Simulation summary

When a H–P defect pair (H_i–P_Si) in alpha-quartz SiO2 [P3221] (charge +1, spin 1/2, about C1 symmetry, nucleus: O with 1 P at 1.51 Å and 1 Si at 1.65 Å, 1.51 Å from the atom with the most spin) is calculated with PBEsol on HSE06 geometries (remark: this charge is never the stable one), the ¹⁷O isotropic hyperfine coupling constant is -54.9 MHz, the ¹⁷O dipolar hyperfine coupling T (A∥ = a_iso + 2T) is -18.4 MHz, the ¹⁷O quadrupolar coupling constant C_Q is -7.02 MHz and the integrated spin magnetization in the atom's Voronoi volume is 0.105 electrons.